| Compound | Space group | System | Theory | Remark | Result |
|---|---|---|---|---|---|
| clean (001) surface of C54-TiSi2 | - | reaction RuCp2 → C10H9Ru* + H* (by C-H scission, with further changes of bonds; RuCp2 = bis(cyclopentadienyl)ruthenium), surface cell area 1.57 nm² | r2SCAN+rVV10 | this method missed its lab check on barriers; a higher saddle may lie on the way; includes a rearrangement of the surface; other bonds change too; the adsorbed molecule has a nearly broken bond; the slab has a lower form | barrier height measured from the adsorbed state 0.33 eV |
| initially bare InP(110), after adsorbing 12.2 F per nm² | - | 1.47 nm² cell | HSE06//r2SCAN+rVV10 | a rebuilt layer, which a real surface needn't reach; r2SCAN+rVV10 missed its lab check on level shifts | vacuum potential energy step change from the unmodified surface, relative to the deep-slab potential 0.87 eV |
| fluorine-terminated bixbyite-type In2O3(111) with a F surface density of 3.4 nm⁻² | - | reaction In(CH3)3* → In vacancy + In(CH3)3(g) at a top In atom (originally bonded to 3 O and 3 F), 1.78 nm² supercell | HSE06-D3(BJ)//r2SCAN+rVV10 | not checked against measurements; a state may be metastable | energy cost of releasing the etch product from the surface into the gas phase 1.51 eV |
| hafnium zirconate | Pc | W_Hf, chemically ordered alloy, most stable configuration at every charge state | r²SCAN | the supercell may bias an open shell's anisotropy; not checked against measurements | dE_f/dε for biaxial strain in the (001) plane, tension positive, q = 0 44 meV/%; slope of defect formation energy vs. axial tensile strain, uniaxial stress in the [100] direction, q = 0 20 meV/% |
| elemental silicon | - | C_Si, charge state q = 0 | HSE | - | onsite force constant Φii of the carbon atom along any direction 14.6 eV/Å² |
| the gas-phase ion-pair formation e⁻ + AuO → Au⁺ + O⁻ + e⁻ | - | - | B2GP-PLYP-D3(BJ)//ωB97X-D3(BJ) | not checked against measurements; includes a large, rough spin-orbit shift | thermochemical threshold at 0 K 9.91 eV |
| amorphous In-Ga-Zn-O (In:Ga:Zn = 3:1:2) | - | O atom (bonded to 1 In, 1 Ga and 1 Zn at 1.85 to 2.19 Å), defect-free, melt-quenched sample 7 | r²SCAN | such values missed their lab check; a learned potential made the glass | C_Q(¹⁷O) 4.44 MHz; ηQ 0.33 |
| ilmenite-type BaTiO3 | - | stress-free | LDA | not checked against measurements; the ilmenite-type cell's phonons weren't tested | total energy referenced to the perovskite polymorph 748.2 meV per formula unit |
| gaseous CoCp(CO)⁺ | - | quartet, cation of: carbonyl(cyclopentadienyl)cobalt | ωB97X-D3(BJ) | a ground state's spin is unsure | Hirshfeld charge of the cobalt atom 0.45 e; Hirshfeld (stockholder) charge of coordinated cyclopentadienyl 0.29 e; Hirshfeld charge on the CO ligand 0.26 e; Hirshfeld spin density on Co 2.50; Hirshfeld spin density on the cyclopentadienyl ligand 0.45; Hirshfeld spin population of the CO ligand 0.05 |
| amorphous HfO2 with 6.7 OH per nm² | - | reaction OH* + Hthd → thd* + H2O (Hthd = 2,2,6,6-tetramethyl-3,5-heptanedione (enol)), 2.39 nm² cell, gas at 10 Pa | transition-state theory on rev-vdW-DF2//r2SCAN+rVV10 | not checked against measurements; one patch of a glass that a learned potential made; other bonds change too; with estimated vibrations | −kB d ln k_des/d(1/T) of the gaseous product at 250 °C 0.75 eV; 250 °C desorption rate constant of the gaseous product, as log10(k/s⁻¹) 8.5 |
| a-WO3 with 4.1 OH/nm² (W native oxide model) | - | reaction O-H* + MoOCl4 → O-MoCl4(OH)*, surface cell area 1.46 nm² | optB88-vdW//r2SCAN+rVV10 | not checked against measurements; one patch of a glass that a learned potential made; other bonds change too | energy change of reaction from isolated reactants to adsorbed products -0.45 eV |
| Si–C bond hydrolysis of the low-k SiCOH model cluster Si(OSiH3)3-CH3 in liquid water | - | associative pathway in pure water, 3 extra explicit H2O | ωB97M-V/SMD//B3LYP-D4 | this method missed its lab check | in vacuo electronic energy contribution to the free energy of activation at 25 °C 143.1 kJ mol⁻¹; continuum solvation contribution to the Gibbs energy of activation at 25 °C 2.7 kJ mol⁻¹; zero-point energy contribution to the Gibbs free energy of activation at 25 °C 4.2 kJ mol⁻¹; thermal enthalpy term in the activation free energy at 25 °C -6.7 kJ mol⁻¹; −TΔS contribution to ΔG‡ at 25 °C 63.2 kJ mol⁻¹ |
| molybdenum | Im-3m | substrate-free layer, 2.23 nm thick, parallel to the (110) plane, 10-atomic-layer film with current flowing along [1-1-1] at 300 K | r²SCAN | not checked against measurements | ballistic Landauer conductance per unit width at μ − EF = -0.2 eV 34.7 G₀/nm; ballistic Landauer conductance per unit width at μ − EF = -0.1 eV 34.7 G₀/nm; ballistic Landauer conductance per unit width at μ − EF = +0.1 eV 37.9 G₀/nm; ballistic Landauer conductance per unit width at μ − EF = +0.2 eV 41.0 G₀/nm |
| clean β-Si3N4(0001) surface | - | surface Si atom (bonded to 3 N, and to C of the adsorbate; 0.2 Å below the adsorbate-free surface's top heavy atom) beside intact adsorbed InMe3, areal coverage of 0.67 per square nanometer | HSE06 ΔSCF on r2SCAN+rVV10 geometries | its lab check passed, but had no case like this; the surface is metastable, as it has a lower form; partly dissociated, with a bond stretched by over 18%; at best metastable, as a reacted form is lower | EB(Si 2p3/2) (adsorbate-free surface E_vac = 0, calibrated to one experimental line) 106.07 eV; Si 2p3/2 binding energy shift relative to the substrate peak -0.74 eV |
| low-cristobalite SiO2(101) (single-silanol coverage: 4.9 nm⁻²) | - | band of the O-H stretch of weakly hydrogen-bonded OH bonded to Hf and Si (one mode per cell) at the reacting site after the step O-HfCl3* + H2S → O-HfCl2(SH)* + HCl (earlier: HfCl4 binds at O-H and loses Cl as HCl), 1.6 nm² surface cell | r2SCAN+rVV10 | not checked against measurements; the product may have lower forms | infrared band strength per cell for out-of-plane polarisation 0.1 km/mol |
| Mg+Si co-substituted rocksalt AlN (cation-site fractions: 25% Mg, 25% Si) | - | zero pressure, one Al24Mg12Si12N48 SQS | r2SCAN+rVV10 | not checked against measurements | lattice parameter a 4.056 angstrom |